Computed values

Q: What does DFT-LDA give for a bilayer of H-MoSTe (Te-Mo-S from the bottom) on H-MoSTe (S-Mo-Te from the bottom) sliding from AbA BcB to AbA CaC stacking (site order: bottom to top, uppercase = anion) (remark: not checked against measurements)?
A: The shear domain-wall energy per unit length in the FK model is 0.922 eV/nm, the tensile DW energy (FK model) is 1.464 eV/nm and the tensile domain-wall width w from the Frenkel-Kontorova (FK) model is 6.25 nm.

Q: What does DFT-LDA give for a bilayer of GaSe-type Ga2SeTe (Te-Ga-Ga-Se from the bottom) on GaSe-type Ga2SeTe (Se-Ga-Ga-Te from the bottom) sliding from AbbA BccB to AbbA CaaC stacking (sites lettered from the bottom, anions in capitals) (remark: not checked against measurements)?
A: The shear domain-wall energy per unit length in the FK model is 0.757 eV/nm, the tensile DW energy (FK model) is 1.216 eV/nm and the tensile domain-wall width w from the Frenkel-Kontorova (FK) model is 6.11 nm.

Q: What does rev-vdW-DF2 give for a parallel bilayer of WSi2N4 sliding from AbBcBbA BcCaCcB to AbBcBbA CaAbAaC stacking (under a vertical pressure of 1 GPa, sites lettered from the bottom, anions in capitals) (remark: not checked against measurements)?
A: The shear domain-wall energy per unit length in the FK model is 1.792 eV/nm, the tensile DW energy (FK model) is 2.986 eV/nm and the tensile domain-wall width w from the Frenkel-Kontorova (FK) model is 10.86 nm.

Task: estimate the rev-vdW-DF2 result for a pair of identically oriented H-WTe₂ monolayers gliding over each other from AbA BcB to AbA CaC stacking (site order: bottom to top, uppercase = anion) (remark: not checked against measurements; sensitive to the choice of valence shells).
Answer: shear domain-wall energy per unit length in the FK model 0.954 eV/nm, tensile DW energy (FK model) 1.476 eV/nm and tensile domain-wall width w from the Frenkel-Kontorova (FK) model 5.53 nm